First-principles data

SiO2 (amorphous, 4.1 surface OH per nm²), surface O atom (bonded to Si, and to B of the adsorbate; 2.3 Å below the adsorbate-free surface's top heavy atom) beside reacted BF3 (split into BF2 (on O) and F (on Si)), at a coverage of 0.69/nm² / HSE06 ΔSCF on r2SCAN+rVV10 geometries (remark: its lab check passed, but had no case like this; one small patch, and a learned potential made the glass; the surface is metastable, as it has a lower form; other products may be lower) / O 1s binding energy (referenced to the vacuum level of the adsorbate-free surface, calibrated to one measured line): 538.72 eV / binding energy offset of the oxygen 1s photoemission peak from the substrate's own peak: 0.55 eV
low-density a-InGaZnO4 model with ρ = 5.24 g·cm⁻³, In atom (bonded to 5 O; 3.33 Å from the defect) at interstitial H (charge -1; as a hydroxyl; nearest metals Ga at 2.4 Å, Zn at 2.8 Å, In at 2.9 Å, Ga at 3.0 Å and Ga at 3.2 Å) / r2SCAN (remark: not checked against measurements; a learned potential made the glass; it may ionize in a larger cell; metals trap two of the electrons, and in HSE06 such forms are almost never as stable as charge +1; includes a lasting rearrangement of the glass; without the cell's charged background, about 0.2 eV higher per unit of positive charge; with the core hole its sign may differ) / initial-state In 1s binding energy relative to the average for indium in the defect-free film: -0.50 eV / initial-state In 1s core-level binding energy shift relative to the same atom in the defect-free structure: 0.00 eV